When the B_i defect in ScAl7N8 (space group Cm) (an ordered alloy) is calculated with hybrid DFT (HSE06) (remark: a lower state may be missing; this method missed its lab check), the highest stable charge q is 3 e and the minimum stable charge state is -3 e. We ran r2SCAN+rVV10 with HSE06 band edges on the Al_i defect in 2H-WSe2 (space group P63/mmc) (remark: a lower state may be missing; a further charge may be stable) and found that its highest stable charge q is 2 e and its minimum stable charge state is 0.00 e.